Computed values

compound; symmetry; method; result
C₅H₅N₅O; #14; r²SCAN+rVV10; "electron mass (at 32° from the normal to the bc plane) 1.2 m_e; electron mass (at 16° from [10−1]) 2.8 m_e; electron mass (along b) 34 m_e"
KInSiS₄; #63; r²SCAN+rVV10; "electron mass (along c) 0.18 m_e; electron mass (along b) 0.60 m_e; electron mass (along a) 0.92 m_e"
PdRuO₄; #14; DFT (r2SCAN); "electron mass (along b) 1.9 m_e; electron mass (at 4° from c) 1.9 m_e; electron mass (at 4° from the normal to the bc plane) 2.1 m_e"
ZrF₄·3H₂O; #14; r²SCAN+rVV10; electron mass (along a) 3.1 m_e